InGaZnO4 quenched into the amorphous state at 270 K ps⁻¹, O atom (bonded to 2 In and 1 Ga; 2.49 Å from the defect) at an O vacancy (charge +2; the missing O was bonded to 2 In and 2 Zn; nearest metals In at 2.2 Å, In at 2.4 Å, Zn at 2.7 Å, Zn at 2.9 Å and Zn at 3.1 Å) / r2SCAN (remark: not checked against measurements; a learned potential made the glass; without the cell's charged background, about 0.2 eV higher per unit of positive charge; with the core hole its sign may differ) / initial-state O 1s core-level binding energy shift relative to the O average in the defect-free film 0.36 eV / initial-state O 1s core-level binding energy shift relative to the same atom in the defect-free structure 0.14 eV
atomic S adsorbed on α-cristobalite SiO2(101) with 2.4 OSiMe3 and 2.4 OH per nm², coverage 0.61 per nm², reacted: CH3S (with CH3 from the surface, on Si) / r²SCAN+rVV10 (remark: not checked against measurements; one of several forms of this termination; other products may be lower) / E_ads for reactive adsorption from the gas phase (negative if exothermic) -3.31 eV
anatase TiO2 co-doped with 2 Sc and 2 Ta on Ti sites per 8 formula units, minimum-energy configuration among those examined, at zero applied stress / PBEsol (remark: the same calculation in r2SCAN+rVV10 missed its lab check; these methods wrongly put other TiO2 phases below rutile) / relative energy (rutile = 0) -53.8 meV per formula unit
gas-phase reaction GeH3(NH2) → GeH2 + NH3 / r²SCAN-D4//PBE0-D3(BJ) (remark: not checked against measurements) / one-step enthalpy of the transition state relative to the reactants at 298 K 220.1 kJ mol⁻¹
aqueous cleavage of the Hf-O bond of Hf(OH)3-OY(OH)2(H2O) (a cluster model of doped or mixed HfO2) by HF2⁻, microsolvated by 3 extra waters, 1 mol/L etchant, metal binds the entering ligand first / ωB97M-V/SMD//B3LYP-D4 (remark: this method missed its lab check; includes the metal's uptake of water; the metal may hold too few waters; forms with a further bridge, which can be much lower, were left out) / electronic complexation energy (reactant complex minus separated reactants) -192.6 kJ mol⁻¹ / ΔE‡_el (separated reactants → TS1, Hf-F bond formation) -174.3 kJ mol⁻¹ / electronic energy of the first intermediate (bond intact, new non-water ligand on the metal) relative to the separated reactants -240.6 kJ mol⁻¹ / relative electronic energy of TS2 (H transfer, separated reactants as zero) -192.1 kJ mol⁻¹ / electronic energy of the second reaction intermediate referenced to the free reactants (before bond cleavage, metal bearing a new non-water ligand) -205.7 kJ mol⁻¹ / electronic energy change from the isolated reactants to the product complex -229.7 kJ mol⁻¹
Si27C18O45H54 supercell representing low-k OSG (SiCOH) with 2 terminal methyls per 3 Si, reaction Si-CH3 + H2 → Si-H + CH4 of one molecule with one Si-CH3 bond, one representative site, d(Si–C) = 1.84 Å, attacked Si bound to 3 O + 1 C, leaving C to 3 H + 1 Si, ∠Si–C–X = 110°, 110°, 111° / r²SCAN+rVV10 (remark: the glass is a bond-switching model) / ZPE correction to the energy of the unreacted molecule next to the bond (relative to the free gas and bare glass) 0.03 eV / change in zero-point energy on reaction, from the free gas and the empty glass to the reacted glass and the free by-product 0.19 eV
the gas-phase dissociative electron attachment e⁻ + BF2I → BF2 + I⁻ / ωB97M-V//ωB97X-D3(BJ) (remark: not checked against measurements) / 0 K thermochemical limit for the reaction 0.60 eV
clean (110) facet of W, reaction [C2H5O]* + Hf(NEtMe)4 → NEtMe* + [C2H5O]Hf(NEtMe)3 (Hf(NEtMe)4 = tetrakis(ethylmethylamido)hafnium) at a full inhibitor layer of ethanol (bound by EtOH → C2H5O* + ½ H2; 6.7 per nm²), less one molecule per cell,, A = 1.48 nm² per cell / r²SCAN+rVV10 (remark: not checked against measurements; an inhibitor lifts off the surface, over an unknown barrier; from a constrained structure, not a true saddle; the reference layer relaxed to a lower form) / ETS relative to the separated reactants 2.49 eV / energy barrier with respect to the adsorbed state 3.33 eV